{"compound": "Ru(0001) (clean surface)", "system": "adsorbed product of the step RuO4 → RuO3* + O*, coverage 0.99 × 10¹⁴ cm⁻²", "method": "r²SCAN on r²SCAN+rVV10 geometries", "remark": "the product may have lower forms", "work function after adsorption [eV]": 5.58}